First-principles data

With r²SCAN+rVV10 on r²SCAN geometries, we obtain for the recoil ejection of O from the surface of surface-chlorinated monoclinic HfO<sub>2</sub>(-111), Cl coverage 2.3 terminal + 6.9 bridging per nm² (PKA: O, 3 O-Hf bonds to the surface, depth 2.20 Å below the highest atom, polar angle 25° from the outward normal, random unblocked azimuth, 1.31 nm² cell, 0 K) (remark: not checked against measurements) an energy cost of removing a neutral oxygen atom with all atomic positions fixed of 9.35 eV.